Calculated properties

[HSE06] O7Ti2V2(010) surface (P-1), 5.0 Å thick layer: net magnetization = 0.36 Bohr magnetons per atom
[r²SCAN] Ba2Fe3O9Sr (P-3m1): net magnetization = 0.80 Bohr magnetons per atom
[HSE03] Fe4Ni5Pd (Pmmm): net magnetization = 1.64 Bohr magnetons per atom
[r2SCAN+D3(BJ)] PtTe6V2 (C2/m), freestanding sheet, 1L: net magnetization = 0.33 Bohr magnetons per atom